Simulation summary

Crystal; Case; Theory; Remark; Result
(0001) surface of ruthenium with every fcc hollow occupied by one hydrogen atom; "O atom (bonded to Ru, and to Ru of the surface; one of 2 alike) of intact adsorbed RuO4, coverage 0.99 per nm²"; r2SCAN+rVV10; at best metastable, as a reacted form is lower; "d(O–Ru) 1.78 angstrom; length of the O-Ru bond to the substrate 2.18 angstrom; height along the surface normal, measured from the adsorbate-free slab's topmost heavy atom 2.3 angstrom"
α-cristobalite SiO2(101) surface with 2.4 OSi(CH3)3 and 2.4 OH groups per nm²; "O atom (in O4Ru; bonded to Ru; accepting an H bond from O; one of 2 alike) of reacted RuO4 (turned into CH3O4Ru (with CH3 from the slab, on Si)), coverage 0.61 per nm²"; r2SCAN+rVV10; "one of several forms of this termination; other products may be lower"; "d(O–Ru) 1.70 angstrom; H···acceptor distance of the hydrogen bond accepted from O 1.91 angstrom; height along the surface normal, measured from the adsorbate-free slab's topmost heavy atom -1.8 angstrom"
H-terminated Si(100)-(2×1) (one H per dimer atom); "O atom (in O3Ru; bonded to Ru, and to Si of the surface) of reacted RuO4 (split into O2Ru (on Si) and 2 × O (on Si)), coverage 0.85 per nm²"; r2SCAN+rVV10; other products may be lower; "d(O–Ru) 2.06 angstrom; length of the O-Si bond to the substrate 1.63 angstrom; height along the surface normal, measured from the adsorbate-free slab's topmost heavy atom 1.2 angstrom"